Q: What does PBE give for tetragonal Ti11MgSi8 (P4/m)?
A: The lattice constant a is 6.709 Å, the c is 6.862 Å, the volumetric mass density is 4.170 g cm⁻³, the average nearest-neighbour interatomic distance is 2.510 Å, the distance from silicon to the closest atom in its first coordination shell is 2.373 Å and the distance from Si to its farthest first-shell neighbor is 2.693 Å.